Computed values

We ran r2SCAN+U on GaVF4 [C2/c] and found that its formation energy is -2.69 eV per atom.

We ran r2SCAN on LaSb2O6 [P-31m] and found that its reflectance (450 nm) is 16 %, its reflectance (550 nm) is 11 %, its reflectance (633 nm) is 13 % and its reflectance (650 nm) is 13 %.

We ran r2SCAN on antimony-121 Mössbauer spectra of Ti6BiSb [Amm2] and found that its isomer shift against InSb (Sb) is 2.75 mm/s, its quadrupole coupling (Sb) is -1.51 mm/s, its field gradient Vzz (Sb) is 3.45 ×10²¹ V/m² and its field gradient's asymmetry (Sb) is 0.30.

We ran HSE06 on CsKSnF6 [P312] and found that its calculated least direct gap is 7.83 eV, its calculated band gap with spin-orbit coupling is 7.81 eV and its calculated least direct gap with spin-orbit coupling is 7.81 eV.

We ran r2SCAN on Ti2Pd2Cu2InGa [P-4m2] and found that its field gradient Vzz (Pd) is 2.23 ×10²¹ V/m², its field gradient's asymmetry (Pd) is 0.65, its quadrupole coupling size (Pd) is 35.6 MHz, its highest NQR line (Pd) is 9.98 MHz, its field gradient Vzz (Cu) is -0.66 ×10²¹ V/m² and its field gradient's asymmetry (Cu) is 0.80.

We ran r2SCAN shifted to the HSE06 gap on Cu2TiS3 [Cmc21] and found that its calculated onset above band gap is 0.16 eV, its onset of direct absorption at 10 per μm is 2.02 eV, its direct absorption at 589 nm is 21 per μm and its efficiency of an ideal solar cell 0.5 μm thick by direct absorption is 25.4 %.

When C18H18N4O4 [P-1] is calculated with r2SCAN+rVV10, the electron mass (at 31° from [1−11]) is 5.0 m_e, the electron mass (at 7° from b) is 8.8 m_e and the electron mass (at 8° from [10−1]) is 11 m_e.

When NdS [Fm-3m] is calculated with r2SCAN, the bulk modulus is 93 GPa.

We ran HSE06 on BaPt(BO3)2 [R-3] and found that its calculated least direct gap is 4.13 eV, its calculated band gap with spin-orbit coupling is 3.89 eV and its calculated least direct gap with spin-orbit coupling is 4.08 eV.

We ran r2SCAN on Y2ScSi2 [P4/mbm] and found that its absorption of a small sphere in water (400 to 700 nm) is 15 μm²/μm³ and its absorption of a small sphere in water (700 to 1350 nm) is 5.1 μm²/μm³.

We ran r2SCAN on Pb5(PO4)3Cl [P63/m] and found that its distance to the next valence band is 0.00 eV.

When CaPd4CuGa2 [R-3m] is calculated with r2SCAN, the reflectance (450 nm) is 49 %, the reflectance (550 nm) is 55 %, the reflectance (633 nm) is 59 % and the reflectance (650 nm) is 59 %.